Simulation summary

Crystal; Space group; Case; Method; Remark; Highest zone-center phonon frequency [cm-1]
BaMgZn; P4/nmm; -; PBEsol; without LO-TO splitting; 219
BaWS₄; I4₁/a; -; PET-MAD-S 1.6 (machine-learned potential); without LO-TO splitting; 483
Ir₅Rh₃; P4/mmm; -; HSE06; without LO-TO splitting; 228
In2SnSe; I-42d; -; r2SCAN; without LO-TO splitting; 195
scandium aluminate; P2₁/m; -; PBEsol; without LO-TO splitting; 793
PbClI; P3m1; -; LDA; without LO-TO splitting; 155
CsF₂; I4/mmm; -; PBEsol; without LO-TO splitting; 302
CaCo2SiSb; I4mm; +2.4% biaxial strain in the (001) plane, other dimensions held; r2SCAN; without LO-TO splitting; 361
RbRhTe2; P-3m1; -; r2SCAN; without LO-TO splitting; 194
Co3Si; P63/mmc; -2.4% uniaxial strain along [0001]; GFN1-xTB (tight binding); without LO-TO splitting; 440
BeHgGeTe4; I-4; -; PET-MAD-S 1.6 (machine-learned potential); without LO-TO splitting; 429
K₃MgCuBiO₆; C2; -; PET-OMat-S (machine-learned potential); without LO-TO splitting; 519